Calculated properties

ωB97X-D3(BJ) predicts that the exchange reaction AlF3(g) + GeH4(g) → AlHF2(g) + GeH3F(g) has a r(Al–H) for the bond formed in the first product of 1.56 Å, an Al–H Mayer bond order in the first product (new bond) of 0.97, a Hirshfeld partial charge on the Al atom of the first product of 0.72 e, an interatomic distance R(Ge-F) of the newly created bond in the second product of 1.75 Å, a Mayer's bond order for the new germanium-fluorine bond in the second-listed product of 0.92 and a Hirshfeld charge of the germanium atom in the second product of 0.41 e.